DFT results

r²SCAN+rVV10 run on vacuum-separated ZrO₂ (111) slab containing 3 cation layers and constructed from the monoclinic structure (space group P21/c), zero adsorbate coverage (remark: not checked against measurements) finished: mean bond length of O bound to 2 cations (at the surface) = 2.01 Å, mean Bader charge of O bound to 2 cations (at the surface) = -1.26 e, mean bond length of O bound to 3 cations (at the surface) = 2.16 Å, mean Bader charge of O bound to 3 cations (at the surface) = -1.34 e, mean bond length of O bound to 4 cations (at the surface) = 2.22 Å, mean Bader charge of O bound to 4 cations (at the surface) = -1.35 e
r²SCAN+rVV10 run on free-standing (111) slab of nonpolar orthorhombic (Pbcn) HfO₂ with 5 cation layers, hkl for a 4.9 × 5.7 × 5.2 Å cell, ε_biax = +3%, bare (remark: not checked against measurements) finished: mean bond length of O bound to 2 cations (at the surface) = 1.98 Å, mean Bader charge of O bound to 2 cations (at the surface) = -1.25 e, mean bond length of O bound to 3 cations (at the surface) = 2.15 Å, mean Bader charge of O bound to 3 cations (at the surface) = -1.36 e